Calculated properties

We ran LAK ΔSCF on r²SCAN geometries on an In atom (with a share of the trapped electrons; neighbours O at 2.16, 2.19 and 2.19 Å; nearest metal In at 2.85 Å; 2.6 Å from the defect) at interstitial H (charge -1; as a hydroxyl; nearest metals Ga at 2.2 Å, In at 2.6 Å, In at 2.6 Å, Zn at 2.9 Å and In at 3.4 Å) in a-InGaZnO₄ model prepared by cooling at 270 K/ps (remark: not checked against measurements; a learned potential made the glass; it may ionize in a larger cell; metals trap two of the electrons, and in HSE06 such forms are almost never as stable as charge +1; without the cell's charged background, about 0.2 eV higher per unit of positive charge) and found that its In 3d core-level binding energy shift relative to the In average in the defect-free film is 0.08 eV.